{"formula": "SrNiAl2", "sg": "Cmcm, no. 63", "xc": "M06-SX", "calculated band-gap energy [eV]": 0.00}
{"formula": "PtCo3Al", "sg": "Imm2, no. 44", "case": "on the lattice of PtCu3Al", "xc": "HSE06", "calculated band-gap energy [eV]": 0.00}
{"formula": "NbV3Mo2Si2", "sg": "Pmm2, no. 25", "xc": "HISS", "calculated band-gap energy [eV]": 0.00}
{"formula": "C14H18Br2At2N2", "sg": "P-1, no. 2", "case": "-1.5% uniaxial strain along [100]", "xc": "r2SCAN+D3(BJ)-ATM+SOC", "calculated band-gap energy [eV]": 2.28}